Simulation summary

When a neutral V_{Co} center (4-fold site) in MgCo6SbAs3 (P-6m2) (33-atom cell, from the pure elements) is calculated with MACE-MPA-0 (machine-learned potential), the formation enthalpy is 0.02 eV.